DFT results

Q: What does DFT-LDA give for Sn3GeSi8 (space group C2) (remark: doubtful: it relaxed to a cell whose proportions differ from the given one's by over 8%)?
A: The volume is 23.1 A^3/atom.

Q: What does GGA-PBE give for oxygen-site nitrogen (next to 2 Hf and 1 Sn) in Hf1 O4 Sn1 (space group #65) (biaxial ε_∥ = -0.8% on (010) ≡ {110}_tet, 12.5% N)?
A: The net magnetic moment of the simulation cell (spin only) is 1 Bohr magnetons and the highest spin moment of any atom is 0.700 Bohr magnetons.